DFT results

r2SCAN-L gives monoclinic Ag3ScIn2Te6 (C2, no. 5) an average volume per atom of 34 Å^3/atom.